Ti2PtNiAl2 (P-6m2), neutral Al-on-Pt antisite, 36-atom cell
functional: r²SCAN+SOC
density of states within about 0.4 eV of the Fermi level: 0.726 states/eV per atom